| Formula | Symmetry | Case | Theory | Remark | Result |
|---|---|---|---|---|---|
| gaseous Pt(GeH2Cl)Cl(CO)2 | - | - | ωB97X-D3(BJ) | - | dipole moment 3.96 D |
| non-crystalline In-Ga oxide of metal composition In:Ga = 1:2 | - | O atom (bonded to 3 Ga; 3.75 Å from the defect) at interstitial H (charge -1; as H on metal; nearest metals Ga at 1.8 Å, In at 2.0 Å, In at 2.7 Å, Ga at 3.2 Å and In at 3.4 Å) | HSE06 on r2SCAN geometries | such values missed their lab check; a learned potential made the glass; usually not the lowest form at this charge | C_Q (e²qQ/h) of ¹⁷O 4.76 MHz |
| Pca21-phase Hf0.5Zr0.5O2 with lanthanum on 6.25% of its cation sites, 1.56% of its O sites vacant to compensate and a further 1.56% vacant without compensation | - | all stresses relaxed to zero, one SQS model Hf15Zr15La2O62, homogeneous (not domain-wall) switching with polar and spacer layers swapped | LDA | the same calculation in r2SCAN+rVV10 missed its lab check; real films switch at far lower fields | theoretical intrinsic coercivity from the steepest slope of the polarization-reversal path, forward 8.9 MV/cm; intrinsic coercive field for backward switching, from the steepest slope of the energy path 5.1 MV/cm |
| zinc-blende GaP | F-43m, cubic | diffusion of Ga-site Y via Ga vacancies, path: the lowest for long-range travel, charge -3 | PBEsol | not checked against measurements | lowest principal value of the elastic dipole difference, saddle point minus orientation-averaged ground state (positive = expansive) -8.6 eV; ΔP2 (ΔP1 ≤ ΔP2 ≤ ΔP3), principal values of the saddle-point elastic dipole minus the orientation-averaged ground-state dipole, positive = expansive 2.6 eV; highest principal value of the activation elastic dipole tensor (saddle point minus orientation-averaged ground state, positive for expansion) 4.6 eV |
| α-cristobalite SiO2(101) with 4.9 single silanols per nm² | - | reaction O-W(NtBu)2(NMe2)* + H2O + H2O → O-W(NtBu)2(OH)* + HNMe2 + H2O (co-reactant's ligand exchange; following O-H* + W(NtBu)2(NMe2)2 → O-W(NtBu)2(NMe2)* + HNMe2; the grafted W is bonded to one O of the surface), 1.63 nm² cell | HSE06-D3(BJ)//r2SCAN+rVV10 | - | vacuum-referenced LUMO level of the slab after the step and desorption of any gaseous product -1.54 eV |
| β-Si3N4(0001) with 6.0 NH2 and 6.0 NH per nm² | - | reaction N-H* + BF3 → N-BF2* + HF (first ligand exchange), 1.50 nm² cell | HSE06-D3(BJ)//r2SCAN+rVV10 | - | vacuum-referenced LUMO level of the slab after the step and desorption of any gaseous product -0.88 eV |
| wurtzite AlN | P6_3mc, hexagonal | Ga(Al)-Ca(Al), charge +1, spin 1, about C1 symmetry, nucleus: Al with 4 N at 1.85 to 1.90 Å, 1.9 Å from the atom with the most spin | r2SCAN on HSE06 geometries | - | ²⁷Al quadrupolar coupling constant 5.70 MHz; local spin population from Voronoi analysis -0.006 electrons |
| cubic CaF2 | - | interstitial Au (Au(i)) diffusion, path: the lowest for long-range travel, charge +1 | r2SCAN | not checked against measurements | migration barrier at a hydrostatic volumetric strain of -1.5% 1.009 eV; migration barrier at a hydrostatic volumetric strain of +1.5% 0.859 eV; diffusion barrier with -2% equibiaxial strain applied in the (001) plane (most favourable orientation) 0.967 eV; diffusion barrier with +2% equibiaxial strain applied in the (001) plane (most favourable orientation) 0.728 eV; diffusion barrier for the most favourable orientation under uniaxial [110] loading, strain -1% 0.862 eV; diffusion barrier for the most favourable orientation under uniaxial [110] loading, strain +1% 0.851 eV |
| gaseous WO2(OtBu)2 | - | name: bis(tert-butoxo)dioxotungsten | PBE0-D3(BJ)//ωB97X-D3(BJ) | not checked against measurements; an electronic state is unsure | vertical ionisation energy (VIE) 9.94 eV |
| gaseous Mo(C6H6)(CO)2 | - | name: (benzene)dicarbonylmolybdenum | G0W0@ωB97X-D3(BJ)//ωB97X-D3(BJ) | not checked against measurements | ionization energy of occupied level 13, counted from the highest, degenerate levels grouped 18.0 eV; ionization energy of occupied level 14, counted from the highest, degenerate levels grouped 20.2 eV; ionization energy of occupied level 15, counted from the highest, degenerate levels grouped 24.2 eV; ionization energy of occupied level 16, counted from the highest, degenerate levels grouped 26.9 eV; ionization energy of occupied level 17, counted from the highest, degenerate levels grouped 33.2 eV |
| polar orthorhombic (Pca21) HfO2 with La on 6.25% of the cation sites and compensating vacancies on 1.56% of the O sites | - | (111) film at +1% biaxial strain, one quasi-random Hf30La2O63 cell, uniform polarization reversal with oxygen crossing the cation planes, through Pbcm | HSE06 on r2SCAN+rVV10 geometries | - | computed bandgap energy (at the transition state) 5.06 eV |
| bare bixbyite Y2O3(111) surface | - | ligand transfer O* + CF4 → O-CF3* + F*, which hands F to a top Y atom (originally bonded to 5 O), 1.94 nm² slab cell | r2SCAN+rVV10 | not checked against measurements | reactant adsorption energy before reaction (negative means binding) -0.42 eV |
| F-43m phase of BAs with Si-for-B substitution at 6.25% of the B positions (doping level 2.3×10²¹ cm⁻³) | - | periodically doped with neutral impurities, r2SCAN cell parameters from before doping, excluding SOC | HSE06 on r2SCAN geometries | this method missed its lab check | computed shift in band-gap energy when the undoped host is given as many electrons, balanced by a uniform positive background charge -0.066 eV; electron effective mass from the plasma frequency (undoped host in jellium, same n) 0.386 m_0; unscreened plasma frequency of the undoped host with the same number of electrons in a jellium background 2.86 eV |
| hexagonal NbB2 | P6/mmm, hexagonal | Os diffusion via vacancies, Nb-site substitutional–vacancy pair, vacancy also on the Nb site | RPBE on r2SCAN geometries | not checked against measurements | Eb(solute–vacancy), with Eb > 0 for attraction 0.04 eV |
| bare Co(0001) facet | - | reaction W(CO)6 → W(CO)5* + CO* (dissociative adsorption), in-plane supercell area 0.84 nm² | transition-state theory on RPBE//r2SCAN+rVV10 | r2SCAN+rVV10 missed its lab check on barriers; a barrierless path may exist; a higher saddle may lie on the way | log10 k (s⁻¹) for barrier crossing from the adsorbed state, 100 °C -5.3; log10 k (s⁻¹) for barrier crossing from the adsorbed state, 200 °C -1.2; log10 k (s⁻¹) for barrier crossing from the adsorbed state, 300 °C 1.4 |
| reaction 26 HfSi(s) + Hf(N(CH3)2)3Cp(g) → 13 HfSi2(s) + 11 HfC(s) + 3 HfN(s) + 23/2 H2(g) | - | - | RPBE//rev-vdW-DF2 | this method missed its lab check, putting depositions too far uphill | reaction energy from total electronic energies -3.20 eV; Gibbs free energy of reaction at 200 °C and 1 bar partial pressure of each gas -11.70 eV; Gibbs free energy of reaction at 300 °C and 1 bar partial pressure of each gas -12.86 eV; Gibbs free energy of reaction at 400 °C and 1 bar partial pressure of each gas -14.07 eV |
| aqueous species Pd(C3H4N2)2(H2O)2²⁺ | - | square planar, singlet, ligand bound by 2 ring N, protonated at ring N ×2; ligand, in any protonation state: pyrazole | ωB97M-V/SMD//B3LYP-D4 with 12 explicit outer waters | - | sum of IAO charges on the outer-shell water molecules 0.46 e |
| bixbyite In2O3 | - | Cd(In), indium site having 6 oxygen neighbours, mean distance 2.19 Å, excess of spin-up over spin-down worth 2 μB at charge +1 and 1 μB at charge 0 | r2SCAN + one-dimensional multiphonon theory with HSE06 coupling | the same atoms are lower as another defect; the host also self-traps holes; from an extrapolated curve; such values missed their lab check badly, and real capture can be far faster | hole capture cross-section σp at 300 K via direct multiphonon emission, defect charge q = 0 before capture 3.2e-18 cm² |
| ruthenium at the coincidence-lattice interface of molybdenum (110) with the (0001) face of β-phase Si3N4 | - | lowest-energy site, one solute atom per 1.05 nm², 15:2 surface unit cell match, twist angle 19.5°, Si3N4 strain 3.6% and 1.5% | r2SCAN | an idealized interface, with no sites tried inside the Si3N4 | Hirshfeld magnetic moment of the Ru solute 0.00 μ_B |
| [Pd(C2H6NO)(H2O)2]⁺ in aqueous solution | - | square planar, singlet, ligand bound by 1 alcohol O and 1 amine N; ligand, in any protonation state: ethanolamine | ωB97M-V/SMD//B3LYP-D4 with no outer waters | - | IAO charge on Pd 0.92 e; intrinsic atomic orbital charge on the ethanolamine ligand -0.24 e; average H2O ligand charge (IAO) 0.16 e; q_IAO(most positive H) 0.445 e |
| HfSiO4 | I41/amd | N on O's site next to N on O's site, in its lowest form at each charge | DD-r2SCAN | the pair may not be bound; its two charges lie on unlike sites or axes; not checked against measurements | transition level (0/2-) above Ev 4.17 eV; dε(0/-2)/dP, referenced to the VBM 17 meV/GPa; rate of change with pressure of EC − ET for the (0/-2) level 7 meV/GPa |
| substitutional gallium on an ruthenium site in a-Ru80P20 | - | arithmetic mean over sites | RPBE on r2SCAN geometries | the same calculation in r2SCAN missed its lab check; a learned potential made the glass; some hops end in hardly any well; sites were chosen for an easy hop of the host's atom | ΔEa vs Ru self-diffusion, vacancy hop (barrier difference − binding) -0.82 eV |
| cubic ZnTe | F-43m, cubic | P(Te), charge -1, Td symmetry, local vibrational mode: the 2nd highest of 2, mostly of atoms other than the defect's P | r2SCAN | may lie within the host's longitudinal optical band | largest single-atom fractional contribution to the mode kinetic energy among the 4 Zn neighbors 2.33 Å away from the P of the defect 0.20; 2nd largest fractional contribution to the mode kinetic energy among the 4 Zn neighbours 2.33 Å away from the P of the defect 0.19; 3rd highest kinetic energy distribution (KED) fraction among the 4 zinc atoms 2.33 Å from the defect's phosphorus 0.19; kinetic energy fraction of the mode localized on the 4th largest contributor of the 4 Zn neighbors at 2.33 Å from the defect P 0.19 |
| N2H4 adsorbed on a bare GaAs(110) slab | - | intact molecule, surface coverage 0.74 nm^-2 | r2SCAN+rVV10 | - | shortest adsorbate–surface N–Ga distance 2.10 Å; maximum change in N–H bond length upon adsorption 0.014 Å; largest Δr(N–N) upon adsorption 0.005 Å |
| bare (111)-oriented copper surface | - | O atom (in CO; bonded to C) of the adsorbed product of the step W(CO)6 → W(CO)5* + CO*, coverage = 1.14/nm2 | r2SCAN on r2SCAN+rVV10 geometries | the product may have lower forms | net Bader charge of the oxygen atom in the ground state -1.06 e; QTAIM charge of O in the presence of the core hole, including the hole's charge -0.72 e; Bader electrons gained by the adsorbate upon core-hole creation (overestimates the charge transfer) 1.02 |
| hydrogenated amorphous silicon carbon nitride (SiCN:H) with 21 at.% H (model composition Si46N32C26H28) | - | reaction Si-H + HBr → Si-Br + H2 of one molecule with one Si-H bond, single 1.5 Å bond chosen as typical, d(Si–H) = 1.50 Å and d(Si–C) = 1.78, 1.82, 1.97 Å at the attacked Si, leaving H coordinated to 1 Si | r2SCAN+rVV10 | the glass is a bond-switching model; other bonds change too; this glass's gap and easiest reactions may be those of defects | ZPE correction to the TS energy (relative to the gas-phase molecule and the empty glass) 0.05 eV |
| second transition state in the aqueous cleavage of the Si-C bond of Si(OH)2-CH2 in the ring Si(OH)2CH2(SiH2CH2)2 (a cluster model of SiC or SiCO) by HF | - | 3 further explicit waters, etchant at 1 mol/L, associative path; at this point: Si-C breaks and 2 H transfers | ωB97M-V/SMD//B3LYP-D4 | - | Wiberg index of the scissile Si–C bond to the leaving group 0.15; q_IAO(central Si) 1.84 e; IAO partial charge of the leaving carbon atom -1.23 e |
| α-AlF3(01-12) at its fivefold site | - | reaction Al(OH)2* + F* → Al vacancy + AlF(OH)2(g) at a top Al atom (originally bonded to 5 F), 1.92 nm² cell | r2SCAN+rVV10 | not checked against measurements | energy cost of releasing the etch product from the surface into the gas phase 6.32 eV |
| a single H adatom on Nb(100) | - | - | PBEsol | not checked against measurements | adsorption energy relative to the free atom (negative = bound) -3.084 eV |
| GaSb-I | - | v(Sb)-Be(Ga), charge +2, C3v symmetry, atom: the defect's Be, with 3 Sb as neighbours | r2SCAN | - | single-atom spring constant k_max along the stiffest direction with all other atoms clamped 8.52 eV/Å²; middle eigenvalue of the on-site force-constant matrix with all other atoms held fixed 8.51 eV/Å²; smallest eigenvalue of the on-site force-constant matrix with all other atoms held fixed 2.25 eV/Å² |
| fluorine substituting for oxygen in amorphous gallium zinc oxide with Ga:Zn = 1:2 | - | where the host O had bonds of 1.77 Å to Ga and 1.90 and 1.96 Å to Zn, Fermi level at the bottom of the conduction band, with respect to 1/2 F2 and 1/2 O2 | HSE06 (relaxed in HSE06) | a learned potential made the glass; not checked against measurements; one site in one model | E_form, charge state +1 -0.48 eV |
| Zr_Ta in TaSi2(10-12) (Si-terminated, site depth 3.3 Å) | - | - | rev-vdW-DF2 | this method missed its lab check on pure metals | Zr-for-Ta substitution energy vs. solid zirconium and tantalum -0.18 eV; E_segr from a like site at 4.2 Å depth to this site (negative if exothermic) -0.05 eV |